trigonal Pt2CuAl2 intermetallic [#156]; MACE-MPA-0 (machine-learned potential); wavenumber of the lowest-lying optical phonon at the Brillouin zone centre (negative if imaginary): 94.29 1/cm